DFT results

## α-cristobalite SiO2(101) surface with 4.9 single silanol groups/nm², reaction B-O-H* + TiCl4 → B-O-TiCl3* + HCl (next cycle's ligand exchange; following O-H* + BCl3 → O-BCl2* + HCl and then O-BCl2* + H2O → O-BCl(OH)* + HCl and then O-BCl(OH)* + H2O → O-B(OH)2* + HCl; the grafted B is bonded to one O of the surface), lateral cell size 1.63 nm²
transition-state theory on rev-vdW-DF2//r²SCAN+rVV10 results
remark: r2SCAN+rVV10 missed its lab check on barriers
log10 of the rate constant of crossing the barrier in s⁻¹ (from the adsorbed state, 300 °C): 7.8
log10 of the rate constant of crossing the barrier in s⁻¹ (from the adsorbed state, 400 °C): 8.6

## bare bixbyite In2O3(111), ligand transfer O* + MoF6 → O-MoF5* + F*, which hands F to a top In atom (originally bonded to 5 O), 1.78 nm² cell
transition-state theory on r²SCAN+rVV10 results
remark: not checked against measurements; a higher saddle may lie on the way; the ligand ends on another atom
log10 of the rate constant of crossing the barrier in s⁻¹ (from the adsorbed state, 150 °C): 10.8
log10 of the rate constant of crossing the barrier in s⁻¹ (from the adsorbed state, 250 °C): 11.3
log10 of the rate constant of crossing the barrier in s⁻¹ (from the adsorbed state, 350 °C): 11.6

## (0001) facet of LaF3, ligand transfer F* + BBr3 → Br* + BFBr2, which hands Br to a top La atom (originally bonded to 9 F), A = 1.33 nm² per surface cell
transition-state theory on HSE06-D3(BJ)//r²SCAN+rVV10 results
remark: r2SCAN+rVV10 missed its lab check on barriers; a lower path may exist
log10 of the rate constant of crossing the barrier in s⁻¹ (from the adsorbed state, 150 °C): 5.3
log10 of the rate constant of crossing the barrier in s⁻¹ (from the adsorbed state, 250 °C): 6.8
log10 of the rate constant of crossing the barrier in s⁻¹ (from the adsorbed state, 350 °C): 7.8

## bare Pt(111), reaction OH* → O* + H* (ligand's decomposition on a metal; following H2O → OH* + H), 1.07 nm² cell
transition-state theory on RPBE//r²SCAN+rVV10 results
remark: not checked against measurements; its electronic state is in doubt
log10 of the rate constant of crossing the barrier in s⁻¹ (100 °C): 1.4
log10 of the rate constant of crossing the barrier in s⁻¹ (200 °C): 3.9
log10 of the rate constant of crossing the barrier in s⁻¹ (300 °C): 5.5
log10 of the rate constant of crossing the barrier in s⁻¹ (400 °C): 6.6

## hydroxylated monoclinic HfO2(-111), with 2.3 terminal OH and 2.3 bridging OH per nm², reaction O-H* + O-InMe2* → (O)2InMe* + CH4 (later ligand exchange; following O-H* + InMe3 → O-InMe2* + CH4; the grafted In is bonded to one O and one OH of the surface), lateral cell size 1.31 nm²
transition-state theory on RPBE//r²SCAN+rVV10 results
remark: r2SCAN+rVV10 missed its lab check on barriers
log10 of the rate constant of crossing the barrier in s⁻¹ (100 °C): -6.2
log10 of the rate constant of crossing the barrier in s⁻¹ (200 °C): -2.1
log10 of the rate constant of crossing the barrier in s⁻¹ (300 °C): 0.6
log10 of the rate constant of crossing the barrier in s⁻¹ (400 °C): 2.4

## amorphous Ta2O5 with 4.7 OH/nm², reaction O-H* + O-AlMeCl* → (O)2AlCl* + CH4 (later ligand exchange; following O-H* + AlMe2Cl → O-AlMeCl* + CH4; the grafted Al is bonded to one O and two OH of the surface), lateral cell area of 1.27 nm²
transition-state theory on HSE06-D3(BJ)//r²SCAN+rVV10 results
remark: r2SCAN+rVV10 missed its lab check on barriers; one patch of a glass that a learned potential made
log10 of the rate constant of crossing the barrier in s⁻¹ (100 °C): 2.5
log10 of the rate constant of crossing the barrier in s⁻¹ (200 °C): 4.5
log10 of the rate constant of crossing the barrier in s⁻¹ (300 °C): 5.8
log10 of the rate constant of crossing the barrier in s⁻¹ (400 °C): 6.7

## ZrF4 in amorphous form, ligand transfer F* + AlCl(CH3)2 → Cl* + AlF(CH3)2, which hands Cl to a top Zr atom (originally bonded to 6 F), A = 1.39 nm² per surface cell
transition-state theory on HSE06-D3(BJ)//r²SCAN+rVV10 results
remark: r2SCAN+rVV10 missed its lab check on barriers; a higher saddle may lie on the way; a lower path may exist; one site of one small amorphous model; the products lie above the transition state
log10 of the rate constant of crossing the barrier in s⁻¹ (from the adsorbed state, 150 °C): 7.3
log10 of the rate constant of crossing the barrier in s⁻¹ (from the adsorbed state, 250 °C): 8.5
log10 of the rate constant of crossing the barrier in s⁻¹ (from the adsorbed state, 350 °C): 9.3

## 2×2 Al adatom structure of clean AlN(000-1), reaction GaCl3(g) → GaCl2* + Cl* (dissociative adsorption; GaCl2 goes to the N rest atom and Cl to the Al adatom) at an adatom and the nearest rest atom (bare Al and bare N), lateral cell area of 1.00 nm²
transition-state theory on HSE06-D3(BJ)//r²SCAN+rVV10 results
remark: r2SCAN+rVV10 missed its lab check on barriers; its electronic state is in doubt
log10 of the rate constant of crossing the barrier in s⁻¹ (from the adsorbed state, 1100 °C): 10.3
log10 of the rate constant of crossing the barrier in s⁻¹ (from the adsorbed state, 1350 °C): 10.8
log10 of the rate constant of crossing the barrier in s⁻¹ (from the adsorbed state, 1600 °C): 11.2